First-principles data

initially bare Si(100), with buckled dimers (p(2×2)), then modified (added H: 1.7 per nm²), recoil ejection of SiH from the surface, kick along the outward normal to the group SiH as a whole, which has 3 Si-Si bonds to the surface and whose Si lies 1.38 Å below the highest atom, 1.18 nm² cell at 0 K; r2SCAN molecular dynamics (remark: not checked against measurements); estimated outward translational kinetic energy of emitted SiH far from the surface, given a recoil of 9.505 eV: 0.96 eV; estimated outward translational kinetic energy of emitted SiH far from the surface, given a recoil of 9.945 eV: 1.43 eV